| formula | symmetry | case | theory | remark | result |
|---|---|---|---|---|---|
| reaction Ru(tmm)(CO)3(g) + HCHO(g) → Ru(s) + CH3CCH(g) + 1/2 C2H2(g) + 4 CO(g) + 3/2 H2(g) | - | tmm: trimethylenemethane | optB88-vdW//rev-vdW-DF2 | this method missed its lab check, putting depositions too far uphill | reaction energy (electronic) 5.31 eV; thermodynamic driving force as ΔG of reaction at 200 °C, each gas at 1 bar 1.26 eV; thermodynamic driving force as ΔG of reaction at 300 °C, each gas at 1 bar 0.52 eV; thermodynamic driving force as ΔG of reaction at 400 °C, each gas at 1 bar -0.21 eV |
| Si2N2O | Cmc21 | Bi-on-Si substitution, charge 0, spin 1/2, about C1 symmetry, nucleus: Si with 1 O at 1.61 Å and 3 N at 1.68 to 1.75 Å, 4.83 Å from the atom with the most spin | HSE06 | - | net unpaired spin inside the atomic Voronoi polyhedron 0.008 electrons; s-orbital spin population in the atom's PAW sphere -0.001 electrons; N_p↑ − N_p↓ in the atom's PAW sphere 0.001 electrons; d contribution to the site's PAW-sphere spin magnetisation 0.004 electrons |
| Si2CN4 | Aea2 | In-on-C substitution, Δμ_i = 0 for all elements, relative to the elemental phases | rev-vdW-DF2 with HSE06 band edges | not converged with the cell's size; not checked against measurements | defect formation energy at mid-gap 3.65 eV; favoured charge state with the Fermi energy at the middle of the band gap -1 e |
| V_O defect in the interface region of HfSiO4 on Si(001) | - | 2.7 Å into the amorphous HfSiO4 from interface 1, the upper (001) face of Si against HfSiO4, total charge 0, reaction: the O vacancy + H2 → 2 H on its cations | r2SCAN + harmonic transition-state theory | one path at one site in one model; only H's modes are counted; no tunnelling; not checked against measurements | k_H/k_D for the forward reaction at 125 °C 2.5; k_H/k_D for the forward reaction at 400 °C 2.1 |
| alpha-Al2O3 | R-3c | Cl on O's site next to Y on Al's site, charge 0, spin 1/2, about C1 symmetry, nucleus: Al with 6 O at 1.83 to 2.02 Å, 2.89 Å from the atom with the most spin | HSE06 | this charge is never the stable one; the sign means little, as η is near 1 | ²⁷Al C_Q -3.65 MHz; η 0.96 |
| GaN (10-10) surface, otherwise clean | - | reaction Al(CH3)2* + H* → AlCH3* + CH4(g) (elimination from an adsorbed fragment; the group's CH3 leaves with the other site's H) at two bonded surface atoms (Ga-H and N-Al(CH3)2), 1.32 nm² surface cell | transition-state theory on r2SCAN+rVV10 | not checked against measurements; the surface rearranged as it relaxed | log₁₀ of the first-order rate constant for crossing the barrier from the start of the path, in s⁻¹, at 700 °C 2.5; log₁₀ of the first-order rate constant for crossing the barrier from the start of the path, in s⁻¹, at 900 °C 4.5; log₁₀ of the first-order rate constant for crossing the barrier from the start of the path, in s⁻¹, at 1100 °C 5.9 |
| reaction Mo2N(s) + MoO2Cl2(g) → MoCl2(s) + MoO2(s) + MoN(s) | - | - | optB88-vdW//rev-vdW-DF2 | this method missed its lab check, putting depositions too far uphill | reaction energy (electronic) -2.72 eV; thermodynamic driving force as ΔG of reaction at 200 °C, each gas at 1 bar -1.46 eV; thermodynamic driving force as ΔG of reaction at 300 °C, each gas at 1 bar -1.22 eV; thermodynamic driving force as ΔG of reaction at 400 °C, each gas at 1 bar -0.97 eV |
| non-crystalline In-Zn oxide of metal composition In:Zn = 1:1 | - | Zn atom (neighbours O at 1.96, 2.01 and 2.02 Å; H at 1.61 Å; nearest metal Zn at 2.78 Å; 1.61 Å from the defect) at an O vacancy holding one H (charge 0; as H on metal; the missing O was bonded to 1 In and 2 Zn; nearest metals Zn at 1.8 Å, Zn at 1.9 Å, In at 2.7 Å, Zn at 3.2 Å and Zn at 3.7 Å) | r²SCAN | a learned potential made the glass; this form is never the stable one in HSE06 | s-orbital spin population in the atom's PAW sphere 0.003 electrons; n_p↑ − n_p↓ within the atomic PAW sphere 0.003 electrons; net spin of d character in the atom's projector augmented-wave sphere 0.002 electrons |
| reaction MoO2(acac)2(g) + 11 N2H4(g) → Mo(s) + 4 HCN(g) + 6 CO(g) + 18 NH3(g) | - | acac: acetylacetonate | ωB97M-V with measured sublimation enthalpies | this method missed its lab check | ΔH_r at 298 K -7.83 eV |
| Si cluster model SiH2(SiH3)-H undergoing Si-H oxidation by peroxyacetic acid in water | - | extra explicit H2O: 3, etchant: 1 mol/L, mechanism: one-step oxidation | LC-ωPBE-D3(BJ)/SMD//B3LYP-D4 | this method missed its lab check; the change with temperature is unreliable | lg(k/s⁻¹) per bond from Eyring theory at 80 °C and c(etchant) = 1 mol/L -12.2 |
| monoclinic HfO2 | - | Zr–S defect pair (Zr(Hf)–S(O)), charge +1, spin 1/2, on the O site with 3 Hf at a mean 2.08 Å, about C1 symmetry, nucleus: Hf with 6 O at 2.05 to 2.25 Å and 1 S at 2.43 Å, 2.43 Å from the atom with the most spin | r2SCAN on HSE06 geometries | this charge is never the stable one; the isotropic part lacks core polarization | A_iso(¹⁷⁷Hf) 9.03 MHz; ¹⁷⁷Hf dipolar HFC A_dip (A∥ = A_iso + 2A_dip) 3.09 MHz |
| CHCHC* → CHC* + CH* on Ir(100) | - | - | optB88-vdW//rev-vdW-DF2 | not checked against measurements | energy change of the surface reaction, each species adsorbed on its own -0.67 eV |
| an N dangling bond (backed by two Si) with O in place of the N near the interface of Si3N4 on the polar faces of GaN | - | 2.5 Å into the amorphous Si3N4 from interface 2, the N face, (000-1), of GaN against Si3N4 | HSE06 | one site in one model | total spin moment in charge state -2 0.00 μB; distance from the O atom to its nearest bonded neighbor, Si, in the -2 charge state 1.629 Å; IAO-based partial atomic charge on O at total charge -2 -0.93 e |
| aqueous conversion of [Sn(H3SiO4)(OH)(H2O)2] (seesaw, singlet, ligand bound by 1 O, protonated at O ×3) to [Sn(H3SiO4)(OH)(H2O)] (trigonal pyramidal, singlet, ligand bound by 1 O, protonated at O ×3) | - | balanced by liquid water; ligand, in any protonation state: silicate | r2SCAN-D4/SMD//B3LYP-D4 with no outer waters | not checked against measurements | Gibbs energy change under standard-state conditions at 25 °C -4.7 kJ/mol |
| amorphous InGaZnO_x (In/Ga/Zn molar ratio 2/3/1) | - | Zn atom (bonded to 5 O; to 4 O without the defect; 2.42 Å from the defect) at interstitial H (charge -1; as a hydroxyl; nearest metals Zn at 2.3 Å, Zn at 2.4 Å, Ga at 2.5 Å, Ga at 2.6 Å and Zn at 2.7 Å) | r²SCAN | not checked against measurements; a learned potential made the glass; metals trap two of the electrons, and in HSE06 such forms are almost never as stable as charge +1; without the cell's charged background, about 0.2 eV higher per unit of positive charge; with the core hole its sign may differ | Zn 1s binding energy shift without final-state effects, relative to the Zn average in the defect-free film -0.29 eV; change in the atom's initial-state Zn 1s binding energy on introducing the defect -0.38 eV |
| GaAs | F-43m | carbon on the gallium sublattice at the Ga-core Lomer dislocation, Burgers vector 1/2⟨110⟩, line along ⟨110⟩, glide plane (001), core structure: 5/7 ring, one defect per 16.0 Å of line | r²SCAN | this method missed its lab check in Si; the clean dislocation would itself be charged; includes the potential of a charged line, which depends on the cell; the crystal between the cell's cores is strongly sheared | binding energy to the dislocation in charge state +1 (positive = attractive) 2.16 eV |